DFT results

- TiN (100) surface, bare before adsorption, with 22.4 × 10¹⁴ F atoms/cm² adsorbed, removal of one surface atom as NF3(g), 0.71 nm² cell: RPBE//r2SCAN+rVV10 (remark: not checked against measurements; a rebuilt layer, which a real surface needn't reach; an upper bound; the slab may be too thin) ΔE_rem (minimum over sites found, any ligands supplied by the surface) 10.64 eV
- Si(100)-(2×1), with one H on each dimer atom, after replacing 0.8 H per nm² by Br, removal of one surface atom as SiBr(g), 1.18 nm² cell: rev-vdW-DF2//r2SCAN+rVV10 (remark: not checked against measurements; an upper bound) ΔE_rem (minimum over sites found, any ligands supplied by the surface) 5.89 eV